formula & symmetry & system & method & remark & result \\
\hline
ordered Ga2Te1.75Se1.25 & P1, #1 & wavelength: 2090 & crystal optics for second-harmonic generation (r2SCAN+rVV10's bands, shifted to HSE06's gap) & - & walk-off angle ρ for the best phase-matched direction at 2090 nm 1.0 deg; birefringence at 2090 nm 0.110; shortest phase-matching SHG output wavelength 842 nm \\
Mg2Hf3TiCo2Ni4Sb6 & P3m1, #156 & - & r2SCAN meta-GGA & without spin-orbit coupling & calculated VBM–CBM gap 0.08 eV \\
MgInAlS4 & R3m & - & r2SCAN meta-GGA & - & calculated min. direct gap 1.95 eV \\
Ba2AlNbO6 & Fm-3m & - & r2SCAN meta-GGA & - & ρ 6.42 g/cm³; signed distance to the hull of all other phases (positive above) 10 meV atom⁻¹; cohesive energy (E_coh) 6.34 eV atom⁻¹ \\
Be3PoTe2 & Cmc2_1, #36 & - & r2SCAN+rVV10 & - & ρ 5.83 g/cm³; signed distance to the hull of all other phases (positive above) 8 meV atom⁻¹; cohesive energy (E_coh) 3.52 eV atom⁻¹ \\
CaCu4Au & Cmmm, #65 & - & r2SCAN meta-GGA & - & V/N 15.8 Å³/atom \\
NiV3O8 & P1, #1 & - & r2SCAN+U & - & ρ 4.12 g/cm³; signed distance to the hull of all other phases (positive above) 51 meV atom⁻¹ \\
BeSiPON3 & P2_1/m, #11 & temperature: 300, grain: 20 & Boltzmann equation in r2SCAN & - & average κL at 300 K (BTE, r2SCAN) 125.82 W/m·K; r2SCAN BTE phonon thermal conductivity κph in the direction of poorest heat conduction at 300 K 70.07 W/m·K; lattice thermal conductivity anisotropy ratio κ_max/κ_min at 300 K (BTE, r2SCAN) 3.16; average phonon broadening relative to mode frequency at 300 K from the BTE with the r2SCAN functional 0.25 %; ratio of coherence conductivity κc to total lattice thermal conductivity κL at 300 K (BTE with the r2SCAN functional) 0.17 %; average lattice thermal conductivity at 300 K for a grain size of 20 nm (r2SCAN) 22.1 W/m·K \\
Al4Si3O12 & I-42d, #122 & temperature: 300 & Boltzmann equation in the hybrid HSE06 & - & average κL at 300 K (HSE06, BTE) 20.66 W/m·K; κL along the lowest-κ direction at 300 K (HSE06, BTE) 15.68 W/m·K; κL anisotropy (max/min) at 300 K from the HSE06 phonon BTE 1.48; HSE06 mean relative line width of the phonon modes at 300 K from the Peierls-Boltzmann equation 0.67 %; wave-like tunneling fraction of κL at 300 K from the Boltzmann transport equation with HSE06 4.85 % \\
Sc2InC MAX phase & - & - & r2SCAN meta-GGA & - & magnetic moment 0.00 μ_B/atom \\
Ga2MoO6 & P42/mnm & - & r2SCAN meta-GGA & - & modulus of rigidity 104 GPa; Young's modulus E 269 GPa \\
CaIn4Pb4 & I4/mmm & - & r2SCAN meta-GGA & - & formation energy -0.12 eV atom⁻¹ \\
MgSb2S4 & R-3m & - & r2SCAN+rVV10 & - & lowest optical phonon frequency at Γ 38 cm-1; ω_max(Γ) with LO–TO splitting 337 cm-1; mean infrared-active phonon frequency 83 cm-1 \\
Y5Os2Si & I4/mcm, #140 & - & r2SCAN meta-GGA & - & magnetic moment 0.00 μ_B/atom \\
CsHgScTeSe2 & Cmcm, #63 & - & HSEsol & - & calculated VBM–CBM gap 1.72 eV \\
TiSn3O8 & Immm, #71 & - & HSE06 hybrid DFT & without LO-TO splitting & highest optical phonon frequency at Γ 786 cm-1 \\
PbAs2Te4 & C2/m, #12 & - & HSE06 hybrid DFT & - & calculated min. direct gap 1.03 eV \\
Ni17O24 & P2/m, #10 & - & r2SCAN+U & - & ρ 5.60 g/cm³; signed distance to the hull of all other phases (positive above) 45 meV atom⁻¹ \\
Hf3TaC4 & Pm-3m, #221 & - & r2SCAN meta-GGA & - & K0 270 GPa \\
AuBTe2 & I-42d, #122 & - & HSE06+D3 & - & formation energy 0.20 eV atom⁻¹ \\
CrMoSe2S2 & P-6m2, #187 & - & Boltzmann equation in r2SCAN+rVV10 & without scattering by spins & lattice thermal conductivity anisotropy ratio κ_max/κ_min at 300 K (BTE, r2SCAN) 41.55; smallest principal value of the lattice thermal conductivity tensor at 300 K from r²SCAN with van der Waals interactions 1.50 W/m·K; average κL at 300 K (BTE, r2SCAN) 42.06 W/m·K \\
K2Ge2O3 & R-3m, #166 & - & TASK & - & calculated offset of the lowest direct gap above the band gap from the TASK meta-GGA 0.00 eV \\
Pt2Sn2TeS & P2_1, #4 & - & r2SCAN+rVV10 & - & magnetic moment 0.00 μ_B/atom \\
Mg2GeSiN4 & Pmn2_1, #31 & - & r2SCAN meta-GGA & - & κL along a at 300 K (BTE, r2SCAN) 74.98 W/m·K; lattice thermal conductivity along the b axis at 300 K (BTE, r2SCAN) 44.98 W/m·K; phonon thermal conductivity along the c axis at 300 K from r2SCAN Boltzmann transport calculations 70.50 W/m·K; mean free path above which phonons carry half of the heat at 300 K (Boltzmann transport, r²SCAN) 250.5 nm; isotropic average of the lattice thermal conductivity tensor at 300 K without isotopic disorder (phonon Boltzmann equation, r2SCAN meta-GGA) 68.80 W/m·K; proportion of heat-carrying phonon scattering due to four-phonon interactions in an r2SCAN BTE calculation at 300 K 1.7 % \\
Ho4CSe3 & Cmmm & - & linear response in r2SCAN & - & electron-phonon coupling constant λ 0.37 \\
Pt2P2S3 & C2/c, #15 & - & r2SCAN meta-GGA & - & formation energy -0.51 eV atom⁻¹ \\
(101) BiOF2 surface & P-1, #2 & - & r2SCAN+rVV10 & - & surface energy per unit area 0.34 J/m^2 \\
Ba(IO3)2·H2O & P-1, #2 & - & an optimally tuned hybrid (PBE-based) & - & optimally tuned αSR 42.5 %; spread Ω of the Wannier function used in the optimal tuning 0.79 Å² \\
Na2Zn9Al8 & R-3m, #166 & - & r2SCAN meta-GGA & - & mean imaginary relative permittivity ε″ due to interband transitions in the 800–2500 nm range 89.4; mean absorption cross section per unit volume of a small sphere in water at wavelengths from 700 to 1350 nm 1.8 μm² per μm³; mean absorption cross section per unit volume of a small sphere in water at wavelengths from 400 to 700 nm 5.8 μm² per μm³ \\
WMo2O6 & Pbcn, #60 & - & r2SCAN+U & without scattering by spins & κph,a (300 K, r2SCAN+U BTE) 19.33 W/m·K; lattice thermal conductivity along the b axis at 300 K (BTE, r2SCAN+U) 14.02 W/m·K; κph ∥ c (300 K, BTE, r2SCAN with Hubbard U) 20.68 W/m·K; r2SCAN+U Boltzmann-transport lattice thermal conductivity κl along the highest-κ direction at 300 K 20.68 W/m·K; average lattice thermal conductivity of the isotopically pure crystal at 300 K (BTE, r2SCAN+U) 18.49 W/m·K \\
orthorhombic perovskite CaHfO3 & - & gap: G0W0, wavelength: 589, thickness: 500 & r2SCAN with independent particles and G0W0's gap & - & spread in the absorption edge across light polarizations 0.12 eV; absorption coefficient at 589 nm 0.00 per μm; maximum theoretical power conversion efficiency (PCE) of a solar absorber layer 500 nm thick 0.0 %; high-frequency dielectric constant ε∞ in the independent-particle approximation 3.64; Abbe number 54.4 \\
Mg4VO5 & R-3m & (0001) surface & r2SCAN+U & - & surface energy per unit area 2.28 J/m^2 \\